Computed values

Sr12Pd6Bi (space group Im-3)
functional: r2SCAN
volume: 34.6 Å³/atom

Cu2InS3 (space group Fdd2)
functional: r2SCAN
volume: 19.8 Å³/atom

Rb3CrPu2Se6 (space group C2/m, #12)
functional: r2SCAN+rVV10
volume: 29.4 Å³/atom

Ta5Mo4Zn (space group P4/mmm, #123)
functional: r2SCAN
volume: 16.5 Å³/atom

MnAl2Se3S (space group P1, #1)
functional: r2SCAN
volume: 24.3 Å³/atom

ordered HfGa0.5Al0.5 (space group Amm2, #38)
functional: r2SCAN
volume: 18.5 Å³/atom

C16H12O2S (space group P-1, #2)
functional: r2SCAN+rVV10
volume: 9.7 Å³/atom

Np2OBr8 (space group Immm, #71)
functional: r2SCAN+rVV10
volume: 36.1 Å³/atom

Na2MgCrH6 (space group P4/mmm, #123)
functional: r2SCAN
volume: 10.6 Å³/atom

BaPdCl5 (space group Immm, #71)
functional: r2SCAN+rVV10
volume: 25.8 Å³/atom

Mg5Au6In (space group Immm)
functional: r2SCAN
volume: 17.9 Å³/atom

kappa-phase Hf9Re4B
functional: r2SCAN
volume: 18.7 Å³/atom

Sr2IrN (space group P4/mmm)
functional: r2SCAN+rVV10
volume: 26.9 Å³/atom

Cs2Tl2MgBr6 (space group C2/m)
functional: r2SCAN+rVV10
volume: 37.5 Å³/atom

C8H8Cl3N3O4S2 (space group P-1, #2)
functional: r2SCAN+rVV10
volume: 11.8 Å³/atom

Ni6RhPt5 (space group Immm)
functional: r2SCAN
volume: 13.0 Å³/atom

Na2Nb2MoS6 (space group R32, #155)
functional: r2SCAN
volume: 19.1 Å³/atom

CsRbSe5 (space group Cm)
functional: r2SCAN+rVV10
volume: 32.0 Å³/atom

Ti3Co2Zn3 (space group P-62m, #189)
functional: r2SCAN
volume: 14.0 Å³/atom

MnFe3 (space group Fm-3m, #225)
functional: r2SCAN
volume: 12.5 Å³/atom

K7PaP4 (space group Pmn2_1, #31)
functional: r2SCAN+rVV10
volume: 31.6 Å³/atom

YTiZn4 (space group F-43m)
functional: r2SCAN
volume: 17.0 Å³/atom

Ba2CaAg6 (space group P6/mmm, #191)
functional: r2SCAN
volume: 27.8 Å³/atom

Hf2Ti3P2 (space group C2/m, #12)
functional: r2SCAN
volume: 16.5 Å³/atom